KGaSiS$_{4}$ in C2 by optB88-vdW (remark: doubtful: it includes the strain energy of another functional's geometry) → ΔE relative to the I-4 ordered structure (100% unlike pairs) 35.87 meV atom⁻¹
NaAgGaAlO$_{4}$ in I-4, I-4 order with 33% unlike pairs by HSE06 (remark: doubtful: it includes the strain energy of another functional's geometry) → ΔE relative to the I-4 ordered structure (100% unlike pairs) -1.242 meV atom⁻¹